Simulation summary

Within r²SCAN+U, PdNiO₃ in #148 is found to have a specific heat cv at 298 K of 0.432 J/(g K). lithium yttrium molybdate in #2 was studied in r2SCAN meta-GGA, where its strongest IR peak position equals 671 cm-1, its integrated intensity of the strongest infrared absorption band equals 1583 km/mol, its total integrated IR intensity equals 9279 km/mol and its largest ωLO among the polar modes equals 991 cm-1.